Calculated properties

formula  system  functional  remark  ETS (relative to separated reactants) [eV]  backward activation energy Ea,b (adsorbed products as reference) [eV]
β-Si3N4(0001) slab capped with 6.0 NH2/nm² and 6.0 NH/nm²  etch step (*N)2(*NH)Si(CF3) + HCl(g) → (*N)2(*NH)SiCl + CHF3(g) (HCl replacing CF3), computational cell spanning 1.50 nm² in the surface plane  HSE06-D3(BJ)//r2SCAN+rVV10 with a CCSD(T) cluster correction  r2SCAN+rVV10 missed its lab check on barriers; a higher saddle may lie on the way  2.39  4.03